Calculated properties

Within DFT (PBE), a sheet of ordered W0.5Mo0.5S2 is found to have an ionization energy of 5.8 eV. InScYN3 (Imm2) was studied in SCAN, where its electron effective mass equals 0.43 electron masses. A sheet of ordered W0.5Mo0.5Se0.75S0.25Te (isotropic in-plane strain of +1%) was studied in PET-OMat-S (machine-learned potential), where its energy relative to the unstrained cell equals 2.584 meV/atom and its mean in-plane stress, positive in tension equals 1.201 N/m. Within DFT (PBE), HfOS (P213) is found to have a hole mass (harmonic mean over directions) of 0.603 m_e, a shear modulus (Hill average) of 58.12 GPa, a Young's modulus (Hill average) of 153.6 GPa, an elastic constant C11 of 219.1 GPa and an elastic constant C12 of 105.2 GPa. Within revPBE, B2 FeCo is found to have a magnetic moment of 2.3 μB per atom. When it is measured, the saturation moment per atom is 2.35 μB (CsCl type (B2), atomically ordered). PbNbBa2O6 (P4/mmm) (P = 2.5 GPa) was studied in DFT (PBEsol), where its lattice constant a equals 4.196 Å, its lattice constant c equals 8.526 Å, its density equals 7.421 g/cm³, its mean distance to the nearest neighbour equals 2.219 Å and its mean distance from the Nb site to its 6 nearest neighbours equals 2.037 Å. Bi2Ba2O2Se3 (C2/m) (+0.75% uniaxial deformation along [010]) was studied in DFT (PBE) (remark: doubtful), where its hole mass (harmonic mean over directions) equals 0.427 m_e. Within DFT (r2SCAN), InGaSbN3 (I4mm) is found to have a density of states within about 0.2 eV of the Fermi level of 0.209 states/eV per atom.